Simulation summary

## near-interfacial V_O defect with one N atom added, a-SiO₂ on a-InGaZnO₄, model #2, within non-crystalline InGaZnO₄, 1.3 Å from interface no. 2
HSE06 hybrid DFT results
remark: one site in one model; includes a wider rearrangement of the stack; this method missed its lab check
Et − Ev (+3/+2), a-InGaZnO₄: 1.58 eV